* reaction Ru(tmm)(CO)3* → Ru(tmm)(CO)2* + CO* on Ru(10-11), tmm: trimethylenemethane: harmonic transition-state theory on optB88-vdW//rev-vdW-DF2 (remark: the same calculation in rev-vdW-DF2 missed its lab check on barriers; the saddle is mainly another motion than the bond's breaking) log10 k_f(200 °C) in s⁻¹ 11.3, log10 k_f(300 °C) in s⁻¹ 11.6, log10 k_f(400 °C) in s⁻¹ 11.8, log10(k_rev/s⁻¹) at 300 °C, per site at unit coverages 2.8, base-10 logarithm of the reactive sticking coefficient at 300 °C 0.0
* *MoO2Br → *MoO2 + *Br over Mo(321): harmonic transition-state theory on RPBE//rev-vdW-DF2 log10 k_f(200 °C) in s⁻¹ 11.5, log10 k_f(300 °C) in s⁻¹ 11.6, log10 k_f(400 °C) in s⁻¹ 11.8, log10(k_rev/s⁻¹) at 300 °C, per site at unit coverages 2.8